Simulation summary

Formula; Case; Functional; Remark; Result
intact Si–Si bond close to the SiO₂/Si(001) interface; 0.2 Å into the amorphous SiO2 from interface 2, total charge 0, reaction: Si-Si + NH3 → Si-NH2 + H-Si; r²SCAN+rVV10 + transition-state theory with a kT/h prefactor; "one path at one site in one model; the bonds that change differ from those named; not checked against measurements"; "decadic logarithm of the forward rate constant in 1/s, corrected for zero-point energy, at 125 °C -21.5; decadic logarithm of the forward rate constant in 1/s, corrected for zero-point energy, at 400 °C -7.2; common logarithm of the zero-point-corrected back-reaction rate in s⁻¹ at 125 °C 3.6; common logarithm of the zero-point-corrected back-reaction rate in s⁻¹ at 400 °C 7.7"
a C dangling bond (backed by three C, a C on a Si site of the top layer) near the interface of SiO2 on the polar faces of 4H-SiC (model 4); 0.9 Å into the 4H-SiC from interface 1, the Si face, (0001), of 4H-SiC against SiO2, total charge 0, reaction: C• + H2S → C-SH + H; HISS + transition-state theory with a kT/h prefactor; "one path at one site in one model; the released atom ends up bonded, not free; not checked against measurements"; "decadic logarithm of the forward rate constant in 1/s, corrected for zero-point energy, at 125 °C 2.1; decadic logarithm of the forward rate constant in 1/s, corrected for zero-point energy, at 400 °C 6.7; common logarithm of the zero-point-corrected back-reaction rate in s⁻¹ at 125 °C -16.8; common logarithm of the zero-point-corrected back-reaction rate in s⁻¹ at 400 °C -4.5"
O vacancy near the interface between amorphous HfO₂ and monolayer WS₂, HfO₂ on top; 1.1 Å into the amorphous HfO2 from interface 1, total charge +1, reaction: H in the O vacancy → the vacancy + H on a nearby anion; r²SCAN+rVV10 + transition-state theory with a kT/h prefactor; "one path at one site in one model; a lower spin state wasn't relaxed; not checked against measurements"; "decadic logarithm of the forward rate constant in 1/s, corrected for zero-point energy, at 125 °C -23.0; decadic logarithm of the forward rate constant in 1/s, corrected for zero-point energy, at 400 °C -8.1; common logarithm of the zero-point-corrected back-reaction rate in s⁻¹ at 125 °C 5.5; common logarithm of the zero-point-corrected back-reaction rate in s⁻¹ at 400 °C 8.7"
ordinary In-O bond in the near-interface region of a-SiO₂ on a-InGaZnO₄, model 2; 0.4 Å into the amorphous SiO2 from interface 1, total charge 0, reaction: In-O + NH3 → In-NH2 + H-O; HSE06 + transition-state theory with a kT/h prefactor; "one path at one site in one model; the bonds that change differ from those named; may include a change elsewhere in the stack; not checked against measurements"; "decadic logarithm of the forward rate constant in 1/s, corrected for zero-point energy, at 125 °C -24.1; decadic logarithm of the forward rate constant in 1/s, corrected for zero-point energy, at 400 °C -8.8"
unsaturated bond on a Si atom bonded to three other Si atoms, close to the interface of HfO₂ on Si(001); 0.7 Å into the Si from interface 2, the lower (001) face of Si against HfO2, total charge +1, reaction: Si-H → bare Si + H in a nearby bond; HSE06 + transition-state theory with a kT/h prefactor; "one path at one site in one model; a carrier stays in the bands, so the reacting atoms have another charge; this method missed its lab check"; "decadic logarithm of the forward rate constant in 1/s, corrected for zero-point energy, at 125 °C -11.0; decadic logarithm of the forward rate constant in 1/s, corrected for zero-point energy, at 400 °C -1.0"
As dangling bond (backed by one Al, one Ga and one In) near the interface of Al₂O₃ on As-terminated In₀.₅Ga₀.₅As(001); 1.1 Å into the In0.5Ga0.5As from interface 1, the upper As-terminated (001) face of In0.5Ga0.5As against Al2O3, total charge 0, reaction: among the atoms of As• + H2O, a step that breaks O-H and forms As-H; HISS + transition-state theory with a kT/h prefactor; "one path at one site in one model; a more direct path may be much lower; may include a change elsewhere in the stack; not checked against measurements"; "decadic logarithm of the forward rate constant in 1/s, corrected for zero-point energy, at 125 °C 8.9; decadic logarithm of the forward rate constant in 1/s, corrected for zero-point energy, at 400 °C 10.7"
O vacancy in the interfacial region of orthorhombic Hf₀.₅Zr₀.₅O₂(100) on amorphous SiO₂; 3.0 Å into the orthorhombic Hf0.5Zr0.5O2 from interface 1, total charge +1, reaction: H in the O vacancy → the vacancy + H on a nearby anion; HSE06 + transition-state theory with a kT/h prefactor; "one path at one site in one model; not checked against measurements"; "decadic logarithm of the forward rate constant in 1/s, corrected for zero-point energy, at 125 °C -25.1; decadic logarithm of the forward rate constant in 1/s, corrected for zero-point energy, at 400 °C -9.3; common logarithm of the zero-point-corrected back-reaction rate in s⁻¹ at 125 °C -1.0; common logarithm of the zero-point-corrected back-reaction rate in s⁻¹ at 400 °C 4.9"
a Si dangling bond (backed by three Si) near the interface of Si2N2O on Si(001); 1.0 Å into the Si from interface 2, total charge 0, reaction: Si-H + H2O → Si-OH + H2; HISS + transition-state theory with a kT/h prefactor; "one path at one site in one model; not checked against measurements"; "decadic logarithm of the forward rate constant in 1/s, corrected for zero-point energy, at 125 °C -3.7; decadic logarithm of the forward rate constant in 1/s, corrected for zero-point energy, at 400 °C 3.3; common logarithm of the zero-point-corrected back-reaction rate in s⁻¹ at 125 °C -4.2; common logarithm of the zero-point-corrected back-reaction rate in s⁻¹ at 400 °C 3.0"
dangling bond on a Si atom back-bonded to two Si atoms and one Ge atom near the interface of nitrided SiO₂ with Si₀.₇₅Ge₀.₂₅(110) pseudomorphically strained to Si; 0.9 Å into the Si0.75Ge0.25 from interface 2, total charge 0, reaction: Si• + H2 → Si-H + H; HISS + transition-state theory with a kT/h prefactor; "one path at one site in one model; the released atom ends up bonded, not free; the same calculation in HSE06 missed its lab check"; "decadic logarithm of the forward rate constant in 1/s, corrected for zero-point energy, at 125 °C -1.3; decadic logarithm of the forward rate constant in 1/s, corrected for zero-point energy, at 400 °C 4.7; common logarithm of the zero-point-corrected back-reaction rate in s⁻¹ at 125 °C 3.7; common logarithm of the zero-point-corrected back-reaction rate in s⁻¹ at 400 °C 7.7"
oxygen vacancy near the interface between a HfO₂/SiO₂ stack and Si₀.₇₅Ge₀.₂₅(001) strained to the silicon lattice; 2.6 Å into the amorphous SiO2 from interface 1, the upper (001) face of Si0.75Ge0.25 against SiO2, total charge 0, reaction: among the atoms of Si-Si + H2, a step that breaks H-H and forms Hf-O, Si-H and Si-H; HSE06 + transition-state theory with a kT/h prefactor; "one path at one site in one model; a more direct path may be much lower; the reactants have a lower arrangement; not checked against measurements"; "decadic logarithm of the forward rate constant in 1/s, corrected for zero-point energy, at 125 °C -6.0; decadic logarithm of the forward rate constant in 1/s, corrected for zero-point energy, at 400 °C 2.0"
O vacancy near the interface between monoclinic HfO₂(001) and amorphous SiO₂, HfO₂ on top; 0.6 Å into the amorphous SiO2 from interface 1, total charge 0, reaction: the O vacancy + H2 → 2 H on its cations; HISS + transition-state theory with a kT/h prefactor; "one path at one site in one model; a lower spin state wasn't relaxed; not checked against measurements"; "decadic logarithm of the forward rate constant in 1/s, corrected for zero-point energy, at 125 °C 7.4; decadic logarithm of the forward rate constant in 1/s, corrected for zero-point energy, at 400 °C 9.9; common logarithm of the zero-point-corrected back-reaction rate in s⁻¹ at 125 °C -13.2; common logarithm of the zero-point-corrected back-reaction rate in s⁻¹ at 400 °C -2.3"
oxygen vacancy near the a-Al₂O₃/a-In₃GaZn₂O₈ interface; 1.7 Å into the amorphous In3GaZn2O8 from interface 2, total charge +2, reaction: H in the O vacancy + H on a nearby anion → the vacancy + H2; HISS + transition-state theory with a kT/h prefactor; "one path at one site in one model; may include a change elsewhere in the stack; not checked against measurements"; "decadic logarithm of the forward rate constant in 1/s, corrected for zero-point energy, at 125 °C -5.9; decadic logarithm of the forward rate constant in 1/s, corrected for zero-point energy, at 400 °C 2.0"
a regular In-O bond near the interface of amorphous Al2O3 on bixbyite In2O3(001); 0.6 Å into the bixbyite In2O3 from interface 2, total charge 0, reaction: In-O + H2O → In-OH + H-O; r²SCAN + transition-state theory with a kT/h prefactor; "one path at one site in one model; the reactants have a lower arrangement; not checked against measurements"; "decadic logarithm of the forward rate constant in 1/s, corrected for zero-point energy, at 125 °C 6.3; decadic logarithm of the forward rate constant in 1/s, corrected for zero-point energy, at 400 °C 9.2"
oxygen vacancy near the a-HfO₂/a-In₂O₃ interface; 0.5 Å into the amorphous In2O3 from interface 2, total charge +1, reaction: H in the O vacancy → the vacancy + H on a nearby anion; HSE06 + transition-state theory with a kT/h prefactor; "one path at one site in one model; an end point may not be fully relaxed; may include a change elsewhere in the stack; not checked against measurements"; "decadic logarithm of the forward rate constant in 1/s, corrected for zero-point energy, at 125 °C 0.9; decadic logarithm of the forward rate constant in 1/s, corrected for zero-point energy, at 400 °C 6.0"
germanium dangling bond back-bonded to three germanium atoms near the interface of GeO₂ with Ge(001) (model #2); 0.2 Å into the Ge from interface 2, total charge 0, reaction: Ge• + H2 → Ge-H + H; RPBE + transition-state theory with a kT/h prefactor; "one path at one site in one model; the released atom ends up bonded, not free; not checked against measurements"; "decadic logarithm of the forward rate constant in 1/s, corrected for zero-point energy, at 125 °C -5.9; decadic logarithm of the forward rate constant in 1/s, corrected for zero-point energy, at 400 °C 2.0; common logarithm of the zero-point-corrected back-reaction rate in s⁻¹ at 125 °C 0.3; common logarithm of the zero-point-corrected back-reaction rate in s⁻¹ at 400 °C 5.7"
near-interface V_O in a HfO₂/SiO₂/Si(001) heterostructure; 4.5 Å into the amorphous HfO2 from interface 2, the first interface of SiO2 with HfO2, total charge 0, reaction: the O vacancy + H2 → 2 H on its cations; HISS + transition-state theory with a kT/h prefactor; "one path at one site in one model; not checked against measurements"; "decadic logarithm of the forward rate constant in 1/s, corrected for zero-point energy, at 125 °C 9.1; decadic logarithm of the forward rate constant in 1/s, corrected for zero-point energy, at 400 °C 10.9; common logarithm of the zero-point-corrected back-reaction rate in s⁻¹ at 125 °C -13.9; common logarithm of the zero-point-corrected back-reaction rate in s⁻¹ at 400 °C -2.7"
•Si≡O3 defect near the interface of SiO₂ on Si-strained Si₀.₅Ge₀.₅(001); 3.6 Å into the amorphous SiO2 from interface 2, total charge 0, reaction: Si• + H2 → Si-H + H; LC-ωPBE + transition-state theory with a kT/h prefactor; "one path at one site in one model; the same calculation in HSE06 missed its lab check"; "decadic logarithm of the forward rate constant in 1/s, corrected for zero-point energy, at 125 °C 7.8; decadic logarithm of the forward rate constant in 1/s, corrected for zero-point energy, at 400 °C 10.1; common logarithm of the zero-point-corrected back-reaction rate in s⁻¹ at 125 °C 10.3; common logarithm of the zero-point-corrected back-reaction rate in s⁻¹ at 400 °C 11.6"
oxygen vacancy near the a-HfO₂/a-InGa₃Zn₂O₈ interface; 2.6 Å into the amorphous InGa3Zn2O8 from interface 2, total charge 0, reaction: the O vacancy + H2 → 2 H on its cations; RPBE + transition-state theory with a kT/h prefactor; "one path at one site in one model; the H2 is bound to the site; not checked against measurements"; "decadic logarithm of the forward rate constant in 1/s, corrected for zero-point energy, at 125 °C 8.7; decadic logarithm of the forward rate constant in 1/s, corrected for zero-point energy, at 400 °C 10.7; common logarithm of the zero-point-corrected back-reaction rate in s⁻¹ at 125 °C 1.0; common logarithm of the zero-point-corrected back-reaction rate in s⁻¹ at 400 °C 6.1"
regular indium-oxygen bond near the interface of amorphous HfO₂ on amorphous InGaZn₄O₇; 0.7 Å into the amorphous InGaZn4O7 from interface 2, total charge 0, reaction: among the atoms of In-O + H2O, a step that breaks Zn-O, O-Hf, Hf-O, Hf-O and O-H and forms In-O, Zn-O, Hf-O and O-H; RPBE + transition-state theory with a kT/h prefactor; "one path at one site in one model; a more direct path may be much lower; not checked against measurements"; "decadic logarithm of the forward rate constant in 1/s, corrected for zero-point energy, at 125 °C 8.7; decadic logarithm of the forward rate constant in 1/s, corrected for zero-point energy, at 400 °C 10.7; common logarithm of the zero-point-corrected back-reaction rate in s⁻¹ at 125 °C 7.1; common logarithm of the zero-point-corrected back-reaction rate in s⁻¹ at 400 °C 9.7"
Ge DB with Ge_2O backbonding near the SiO₂/Ge(001) interface; 0.6 Å into the Ge from interface 1, total charge 0, reaction: Ge• + H2 → Ge-H + H; LC-ωPBE + transition-state theory with a kT/h prefactor; "one path at one site in one model; the released atom ends up bonded, not free; not checked against measurements"; "decadic logarithm of the forward rate constant in 1/s, corrected for zero-point energy, at 125 °C -0.9; decadic logarithm of the forward rate constant in 1/s, corrected for zero-point energy, at 400 °C 5.0"
an O vacancy near the interface of amorphous Al2O3 on amorphous InGaZn4O7; 2.1 Å into the amorphous Al2O3 from interface 2, total charge +2, reaction: H in the O vacancy + H on a nearby anion → the vacancy + H2; HSE06 + transition-state theory with a kT/h prefactor; "one path at one site in one model; not checked against measurements"; "decadic logarithm of the forward rate constant in 1/s, corrected for zero-point energy, at 125 °C -3.5; decadic logarithm of the forward rate constant in 1/s, corrected for zero-point energy, at 400 °C 3.4"
N vacancy close to the Al₀.₂₅Ga₀.₇₅N(0001)/Al₂O₃ interface; 1.5 Å into the Al0.25Ga0.75N from interface 1, the Ga face, (0001), of Al0.25Ga0.75N against Al2O3, total charge +2, reaction: H in the N vacancy → the vacancy + H on a nearby anion; r²SCAN + transition-state theory with a kT/h prefactor; "one path at one site in one model; not checked against measurements"; "decadic logarithm of the forward rate constant in 1/s, corrected for zero-point energy, at 125 °C -10.1; decadic logarithm of the forward rate constant in 1/s, corrected for zero-point energy, at 400 °C -0.5"
regular Si-N bond near the interface of Si3N4 on the polar faces of GaN; 1.1 Å into the amorphous Si3N4 from interface 2, the N face, (000-1), of GaN against Si3N4, total charge 0, reaction: Si-N + H2 → Si-H + H-N; HSE06 + transition-state theory with a kT/h prefactor; "one path at one site in one model; the bonds that change differ from those named; not checked against measurements"; "decadic logarithm of the forward rate constant in 1/s, corrected for zero-point energy, at 125 °C -17.5; decadic logarithm of the forward rate constant in 1/s, corrected for zero-point energy, at 400 °C -4.9; common logarithm of the zero-point-corrected back-reaction rate in s⁻¹ at 125 °C -15.8; common logarithm of the zero-point-corrected back-reaction rate in s⁻¹ at 400 °C -3.8"
oxygen vacancy near the a-HfO₂/a-InGaZnO₄ interface; 1.9 Å into the amorphous HfO2 from interface 1, total charge +2, reaction: H in the O vacancy + H on a nearby anion → the vacancy + H2; r²SCAN + transition-state theory with a kT/h prefactor; "one path at one site in one model; the reactants have a lower arrangement; not checked against measurements"; "decadic logarithm of the forward rate constant in 1/s, corrected for zero-point energy, at 125 °C 9.1; decadic logarithm of the forward rate constant in 1/s, corrected for zero-point energy, at 400 °C 10.9"